Compound, Space group, Case, Theory, Result, experiment
hexagonal VMo2CrN4, P-6m2, "W dopant on a Mo site, 1 out of 8", r²SCAN, lattice constant a 2.767 Å; lattice constant c 10.97 Å; mean distance from the doped site to its 6 nearest neighbours 2.169 Å; change in volume per atom 0.121 %, -
tetragonal YPt3As, I4mm, "Au dopant on a Pt site (8-fold site), 1 out of 15", r²SCAN, lattice constant a 4.031 Å; lattice constant c 11.33 Å; mean distance from the doped site to its 8 nearest neighbours 2.762 Å; change in volume per atom 0.786 %, -
α-SnSe, -, "Cl dopant on a Se site, 25% Cl doping", r2SCAN+rVV10, lattice constant a 11.74 Å; lattice constant b 3.944 Å; lattice constant c 4.651 Å; mean distance from the doped site to its 3 nearest neighbours 3.046 Å; change in volume per atom -1.450 %, -
orthorhombic Mg2La3Pt2AuIn, Amm2, -, r²SCAN, lattice constant a 4.228 Å; lattice constant b 13.33 Å; lattice constant c 7.708 Å, -
tetragonal Sc5SiS4, I4/m, "Ga dopant on a Si site, 1 out of 4", r²SCAN, lattice constant a 8.343 Å; lattice constant c 5.264 Å; mean distance from the doped site to its 6 nearest neighbours 2.636 Å; change in volume per atom 0.129 %, -
trigonal Pt2S3Se, P3m1, -, r2SCAN+D3(BJ), lattice constant a 3.593 Å; lattice constant c 20.55 Å, -
B2 TiRu, Pm-3m, "Au substituting for Ti, 1 in 16", r²SCAN, lattice constant a 3.071 Å; mean distance from the doped site to its 8 nearest neighbours 2.755 Å; change in volume per atom 0.390 %, -
rhombohedral Na2Mn3Cl8, R-3m, "I dopant on a Cl site (3-fold site), 1 out of 16", r²SCAN, lattice constant a 7.481 Å; lattice constant c 19.63 Å; mean distance from the doped site to its 3 nearest neighbours 2.859 Å; change in volume per atom 2.217 %, -
Mg6S5Se, C222, -, HSE, lattice constant a 5.714 Å; lattice constant b 17.11 Å; lattice constant c 5.712 Å; density 2.289 g/cm³; mean distance to the nearest neighbour 2.463 Å; mean distance from Se to its 4 nearest neighbours 2.550 Å, -
MgHgSe2, I-42d, "Ag substituting for Mg, 1 in 10", r²SCAN, lattice constant a 6.048 Å; lattice constant c 12.18 Å; mean distance from the doped site to its 4 nearest neighbours 2.609 Å; change in volume per atom 0.099 %, -
tetragonal Ni9Ge2As, P4/mmm, -, r²SCAN, lattice constant a 3.537 Å; lattice constant c 10.61 Å, -
ZrS2, R-3m, -, HSE06+D3, lattice constant a 3.664 Å; lattice constant c 18.39 Å; density 3.621 g/cm³; mean distance to the nearest neighbour 2.556 Å; mean distance from Zr to its 6 nearest neighbours 2.556 Å, ZrS2 (P-3m1): density 3.81 g/cm³
orthorhombic La2YPt4Ga3, C222, "Ge dopant on a Ga site (8-fold site), 1 out of 9", GGA-PBEsol, lattice constant a 5.955 Å; lattice constant b 6.058 Å; lattice constant c 11.27 Å; mean distance from the doped site to its 8 nearest neighbours 2.892 Å; change in volume per atom -0.079 %, -
tetragonal MgGa2SnAs4, I-42m, "Cd dopant on a Ga site, 1 out of 10", r²SCAN, lattice constant a 5.870 Å; lattice constant c 11.76 Å; mean distance from the doped site to its 4 nearest neighbours 2.635 Å; change in volume per atom 0.969 %, -
tetragonal CdSiN2, I-42d, -, HSE, lattice constant a 4.785 Å; lattice constant c 8.184 Å; density 5.973 g/cm³; mean distance to the nearest neighbour 1.878 Å; shortest distance between two atoms 1.747 Å, -
Cd5ZnS5Te, Cm, "In substituting for Cd (site 2 of 5), 6.67% In", r²SCAN, lattice constant a 15.50 Å; lattice constant b 4.185 Å; lattice constant c 9.981 Å; change in volume per atom 0.980 %, -